Calculated properties

3C-silicon carbide, zinc substitutional on silicon, charge state 0, 2 unpaired spins by PBEsol (partly with r2SCAN force constants) + T-matrix (remark: not checked against measurements; leaves out scattering by the defect's spin or reorientation; rough, as its spin state depends on the k-points) => phonon-scattering resonance frequency f_res 4.3 THz
zinc-blende GeSi in F-43m, Zn on Si's site, ordered model, charge -2 by PBEsol (partly with r2SCAN force constants) + T-matrix (remark: not checked against measurements; the real, disordered material conducts heat much less well) => phonon-scattering resonance frequency f_res 2.0 THz
carbon in Fd-3m, chlorine interstitial, net charge -1 e by PBEsol (partly with r2SCAN force constants) + T-matrix (remark: not checked against measurements; from a small supercell, whose images affect the defect strongly) => phonon-scattering resonance frequency f_res 7.2 THz
c-boron arsenide, phosphorus substitutional on boron, charge state q = 0 by PBEsol (partly with r2SCAN force constants) + T-matrix (remark: not checked against measurements; rough, as its electronic state depends on the k-points; the force constants are rough) => phonon-scattering resonance frequency f_res 2.3 THz